DFT results

With PBE+D3(BJ), we obtain for triclinic SnGeSe$_3$S (P1, #1) a volume of 27.5 Å³ per atom. With GGA-PBEsol, we obtain for monoclinic Au$_3$Cd$_2$(0 0 1) surface (C2/m, #12) (4.7 Å thick film) a mean distance to the nearest neighbour of 2.738 Å, a distance between the film's outermost nuclei of 2.929 Å and a shortest distance between two atoms of 2.726 Å. Calculations on hexagonal ScSn$_3$ (P6$_3$/mmc, #194) with GGA-PBEsol yield a density of states within about 0.2 eV of the Fermi level of 0.604 states/eV per atom. Calculations on α-HgS(10$\bar{1}$0) surface (11.9 Å thick film) with DFT-LDA (remark: doubtful: it includes the strain energy of another functional's geometry) yield a surface energy of 0.57 J/m². With GGA-PBEsol, we obtain for As at the Ge position (next to 1 Ge, 1 Si and 2 Sn) in triclinic Si$_6$Ge$_3$CSn$_2$ (P1, #1) (1 out of 12) a substitution energy of -0.16 eV. Calculations on CuPt-ordered GaInAs$_2$(11$\bar{2}$0) surface (4.2 Å thick film) with GGA-PBEsol yield an electron affinity of 3.65 eV. With GGA-PBEsol, we obtain for alpha-PbO2-type GeO$_2$ (Pbcn, #60) a calculated widest gap near the Fermi level of 1.898 eV and a calculated gap between filled and empty levels of 1.898 eV. In experiments on GeO2 (rutile, P42/mnm), the band gap is 4.68 eV. With GGA-PBE, we obtain for a neutral Zn vacancy in MgZnO2 (P3m1) (36-atom cell) a mean outward shift of the defect site's first shell of neighbours of 0.246 Å and a largest shift of a host atom of 0.362 Å. With HSE06@PBE, we obtain for a sheet of Sb2Se3 (Pnma) (1 layer) an electron affinity of 4.12 eV. Experimentally, Sb2Se3 (Pnma) has an electron affinity of 4.15 eV. Calculations on trigonal GaAlBAs$_3$(11$\bar{2}$0) surface (P3m1, #156) (9.6 Å thick film) with r²SCAN yield a surface energy of 0.59 J/m². Calculations on 1T-SnSe$_2$ (P$\bar{3}$m1, #164) with HSEsol yield a calculated band gap of 0.90 eV. In experiments on it, the band gap is 1.0 eV (CdI2 type (C6), indirect). Calculations on monoclinic Ti$_2$GeSiO$_8$ (C2, #5) with DFT-LDA yield an electron effective mass of 2.70 electron masses. Calculations on tetragonal RbNaClI(1 1 0) surface (P4mm, #99) (6.5 Å thick film) with GGA-PBE yield a calculated smallest direct gap of 4.064 eV. With GGA-PBE, we obtain for FeCoNi2B2 (Fmm2) a density of states within about 0.2 eV of the Fermi level of 0.894 states/eV per atom, a spin polarisation near the Fermi level of -38.50 % and a largest spin moment on one atom of 2.092 μB. Calculations on a neutral Ge-on-Si antisite (site 2 of 4) in Pt8Ge3Si5 (Pm) (32-atom cell, from the pure elements) with r²SCAN yield a formation energy of 0.42 eV. Calculations on Ga3Al2As3Sb2 (I-4m2) with SevenNet-0 (machine-learned potential) yield an elastic constant C44 of 23.95 GPa, a Poisson's ratio (Hill average) of 0.323, a Vickers hardness (empirical estimate) of 3.048 GPa, a longitudinal speed of sound in a polycrystal of 4.073 km/s, a transverse speed of sound in a polycrystal of 2.082 km/s and an elastic Debye temperature of 234.1 K. With GGA-PBE, we obtain for hexagonal GdCl$_3$(0001) surface (P6$_3$/m, #176) (6.1 Å thick film) a calculated band gap of 1.28 eV. With HSE, we obtain for a (010) film of YScInN3 (about 7 Å thick (on the ordered crystal's own axes), with Ga for the outermost Y) an ionization energy of 5.19 eV. With rSCAN, we obtain for trigonal GaAlNP (P3m1, #156) (remark: doubtful: it includes the strain energy of another functional's geometry) a formation energy of -0.52 eV per atom. Calculations on the (100) surface of PtNiSi2 (Pmn21) (3.5 Å film) with GGA-PBE yield a mean distance to the nearest neighbour of 2.252 Å, a distance between the film's outermost nuclei of 1.780 Å and a shortest distance between two atoms of 2.205 Å. Calculations on tetragonal HfPtBi (I4mm, #107) with GGA-PBE yield a volume of 22.8 Å³ per atom. With GGA-PBE, we obtain for a neutral O vacancy (5-fold site) in Ba2BiTaO6 (I4/m) (30-atom cell, from the pure elements) a formation energy of 4.62 eV. Calculations on orthorhombic CoNiGeSi(0 1 0) surface (Pmc2$_1$, #26) (11.6 Å thick film) with GGA-PBEsol yield a mean distance to the nearest neighbour of 2.263 Å, a distance between the film's outermost nuclei of 10.32 Å and a shortest distance between two atoms of 2.217 Å. Calculations on monoclinic NbVO$_5$ (Cc, #9) with r²SCAN (remark: doubtful: it includes the strain energy of another functional's geometry) yield a formation energy of -2.66 eV per atom.